Calculated properties

* ordered Cd0.25Zn0.75S0.5Se0.5 [Cmm2]: GGA-PBEsol volume per atom 22 Å³/atom
* Fe3MoSr4O12 [P4/mmm], under uniaxial strain of -3% in the [100] direction: GGA-PBEsol net magnetization 0.5 μB per atom